First-principles data

wurtzite aluminum antimonide by r2SCAN+rVV10 => field gradient Vzz (Al) 0.089 ×10²¹ V/m², field gradient's asymmetry (Al) 0.00, quadrupole coupling size (Al) 0.317 MHz, highest NQR line (Al) 0.095 MHz, field gradient Vzz (Sb) 1.47 ×10²¹ V/m², field gradient's asymmetry (Sb) 0.00
Ca3Al2Se6O18 in R-3c by DFT (r2SCAN) => field gradient Vzz (Ca) 2.28 ×10²¹ V/m², field gradient's asymmetry (Ca) 0.73, quadrupole coupling size (Ca) 2.25 MHz, highest NQR line (Ca) 0.455 MHz, field gradient Vzz (Se) -36.9 ×10²¹ V/m², field gradient's asymmetry (Se) 0.14
CoLiRb2Br6 in P-3m1 by r2SCAN+U+rVV10 => field gradient Vzz (Br) 27.5 ×10²¹ V/m², field gradient's asymmetry (Br) 0.04, quadrupole coupling size (Br) 206 MHz, highest NQR line (Br) 103 MHz
InPbLiBr4 in P2_1/m by r2SCAN+rVV10 => field gradient Vzz (Li) -0.023 ×10²¹ V/m², field gradient's asymmetry (Li) 0.20, quadrupole coupling size (Li) 0.022 MHz, highest NQR line (Li) 0.011 MHz, field gradient Vzz (Pb) 14.0 ×10²¹ V/m², field gradient's asymmetry (Pb) 0.55
Li2MgHfO4 in I-4m2 by DFT (r2SCAN) => field gradient Vzz (Mg) 0.80 ×10²¹ V/m², field gradient's asymmetry (Mg) 0.00, quadrupole coupling size (Mg) 3.83 MHz, highest NQR line (Mg) 1.15 MHz, field gradient Vzz (Hf) -18.9 ×10²¹ V/m², field gradient's asymmetry (Hf) 0.00
La3SeS2 in P-3m1 by r2SCAN+rVV10 => field gradient Vzz (Se) 0.54 ×10²¹ V/m², field gradient's asymmetry (Se) 0.00, field gradient Vzz (S) -0.13 ×10²¹ V/m², field gradient's asymmetry (S) 0.00, quadrupole coupling size (S) 0.226 MHz, highest NQR line (S) 0.113 MHz
GeSe in R3m by DFT (r2SCAN) => field gradient Vzz (Ge) -2.81 ×10²¹ V/m², field gradient's asymmetry (Ge) 0.00, quadrupole coupling size (Ge) 13.3 MHz, highest NQR line (Ge) 2.22 MHz, field gradient Vzz (Se) -4.60 ×10²¹ V/m², field gradient's asymmetry (Se) 0.00
C20H20Cl2MnN4O2 in P-1 by r2SCAN+rVV10 => field gradient Vzz (Mn) -4.08 ×10²¹ V/m², field gradient's asymmetry (Mn) 0.33, quadrupole coupling size (Mn) 32.5 MHz, highest NQR line (Mn) 9.56 MHz, field gradient Vzz (O) -14.1 ×10²¹ V/m², field gradient's asymmetry (O) 0.67
GaNi15Si4 in P4/mmm by DFT (r2SCAN) => field gradient Vzz (Ga) 0.64 ×10²¹ V/m², field gradient's asymmetry (Ga) 0.00, quadrupole coupling size (Ga) 2.66 MHz, highest NQR line (Ga) 1.33 MHz
ZnGeP2O8 in C2/m by DFT (r2SCAN) => field gradient Vzz (Zn) -12.7 ×10²¹ V/m², field gradient's asymmetry (Zn) 0.33, quadrupole coupling size (Zn) 37.4 MHz, highest NQR line (Zn) 11.0 MHz, field gradient Vzz (Ge) -6.03 ×10²¹ V/m², field gradient's asymmetry (Ge) 0.27
K2NpBr6 in P-31m by r2SCAN+rVV10 => field gradient Vzz (K) 0.74 ×10²¹ V/m², field gradient's asymmetry (K) 0.00, quadrupole coupling size (K) 1.08 MHz, highest NQR line (K) 0.540 MHz, field gradient Vzz (Br) 10.8 ×10²¹ V/m², field gradient's asymmetry (Br) 0.10
2H-silver aluminum oxide by DFT (r2SCAN) => field gradient Vzz (O) 3.90 ×10²¹ V/m², field gradient's asymmetry (O) 0.00, quadrupole coupling size (O) 2.41 MHz, highest NQR line (O) 0.724 MHz